First-principles data

crystal	space group	system	experiment	method	remark	result
GaAl₂PAs₂	P3m1, no. 156	neutral interstitial Li, 24-atom supercell, referenced to the pure elements	-	DFT (PBEsol)	-	formation energy E_f 0.2 eV
monoclinic Ag₂CO₃(001) surface	-	9.8 Å thin film	bulk Ag2CO3 (monoclinic, P21/m): band gap 2.5 eV	DFT (PBEsol)	-	calculated Eg 1.2 eV
Sc₄AlGaN₆(010) surface	C2/m, no. 12	13.8 Å thin film	-	SevenNet-l3i5 (machine-learned potential)	-	specific surface energy 2.1 J m⁻²
orthorhombic SiP	Cmc2₁, no. 36	2D sheet, 1 monolayer	-	LAK	doubtful	electron effective mass 0.27 mₑ
GaB₂N₂As	Cm, no. 8	neutral B vacancy (2-fold site), 36-atom supercell, referenced to the pure elements	-	PET-OMat-S (machine-learned potential)	-	formation energy E_f 0.5 eV
MgCdZnO₃	P3m1, no. 156	neutral Cd vacancy, 24-atom supercell, referenced to the pure elements	-	MACE-MPA-0 (machine-learned potential)	-	formation energy E_f 2.7 eV
InScNP	R3m, no. 160	neutral N vacancy, 28-atom simulation cell	-	DFT (PBEsol)	-	calculated gap between the highest occupied and lowest unoccupied levels 0.000 eV
Ti2N2O	Cmc21	-	-	MACE-MPA-0+D3(BJ) (machine-learned potential)	-	cell volume per atom 16 Å³ per atom
ThCr2Si2-type BaPd₂As₂(100) surface	-	8.9 Å thin film	-	DFT (PBE)	doubtful: it includes the strain energy of another functional's geometry	specific surface energy 0.6 J m⁻²
SnGeO₄(100) surface	P-42₁m, no. 113	9.2 Å thin film	-	RPBE	-	IP 7.8 eV
anti-rutile Ti₂N	-	-	-	DFT (PBEsol)	-	near-Fermi-level density of states (DOS, window half-width ≈ 0.4 eV) 0.503 states/eV per atom
WMoSi₄(010) surface	Pmmn, no. 59	11.8 Å thin film	-	DFT (PBE)	-	avg. NN distance rNN 2.564 Å; slab thickness between the outermost nuclei 10.29 Å; separation of the closest pair of atoms 2.524 Å
TaNbAsP(010) surface	Imm2, no. 44	5.1 Å thin film	-	DFT (PBEsol)	doubtful: the cell's symmetry or starting geometry may have kept it from a lower structure	work function 4.5 eV
InGa3N4	P3m1	Sn substituting for Ga (site 3 of 3), 1 in 12	-	DFT (PBEsol)	-	unit-cell parameter a 3.285 Å; c-axis lattice parameter 10.83 Å; mean distance between the dopant and its 4 nearest neighbours 2.077 Å; relative variation of the volume per atom 2.411 %
B₂NP	-	(11-20)-oriented film, ~7 Å thick, indexed on the ordered crystal's axes	-	r2SCAN+D4	-	IP 5.1 eV
TaTiNb2O8	Pmmm	-	-	MACE-MPA-0 (machine-learned potential)	-	B0 210 GPa